When an Os(0001) coating on brookite-structured TiO2(001) is calculated with r2SCAN+rVV10, the metal–substrate distance is 2.08 Å. We ran HSE06 with r2SCAN's spin-orbit shift on a HfSe3/In2Se3-oct heterobilayer (remark: unreliable, as it has next to no gap) and found that its theoretical bandgap of the bottom layer is 1.504 eV and its theoretical bandgap of the top layer is 1.053 eV. We ran r²SCAN on NbGe2 in contact with 6H-SiC(0001) and found that its interface energy per unit area is 2.39 J/m2. We ran r2SCAN+rVV10 on a Dy(10-10)/rhombohedral CuAlO2(01-12) junction (remark: this method failed a lab check: work of separation) and found that its separation work is 1.81 J/m2. When a NiSi(001)/ZnPtF6(01-12) junction is calculated with r2SCAN+rVV10 (remark: this method failed a lab check: work of separation), the separation work is 2.43 J/m2. When ZrNi in contact with diamond(001) is calculated with r2SCAN with HSE06 band edges (remark: this method failed its lab check), the electron barrier height is 4.07 eV and the hole barrier height is 1.23 eV. When a SnTe(100)/TmN(100) junction is calculated with r2SCAN+rVV10, the separation work is 0.73 J/m2, the minimum interfacial distance is 2.22 Å and the interface dipole is 0.86 eV. We ran r²SCAN on amorphous B0.7Dy0.3O1.5 on 4H-SiC (remark: a learned potential made the glass) and found that its gate insulator density ρ_ins is 4.160 g cm⁻³ and its relative permittivity of the insulating film at optical frequencies is 2.632. We ran r2SCAN+rVV10 with dielectric-dependent hybrid r2SCAN band edges on ZnSe(110) deposited on InGaP2(100) [zincblende (110)], coincidence cell 3 (remark: this method missed its lab check) and found that its VBO (film relative to the substrate) is -0.80 eV and its CBO (film relative to the substrate) is 0.05 eV. When Hf2Au on O-terminated diamond(111) is calculated with r2SCAN with HSE06 band edges (remark: this method failed its lab check), the electron barrier height is 3.20 eV and the hole barrier height is 2.10 eV. When a Mg(0001) coating on LaScO3(001) is calculated with r2SCAN+rVV10 with HSE06 band edges, the electron barrier height is 1.42 eV. We ran r2SCAN+rVV10 on a Nb3Ge(100)/ZnP2(001) junction (remark: this method failed a lab check: work of separation) and found that its separation work is 2.76 J/m2.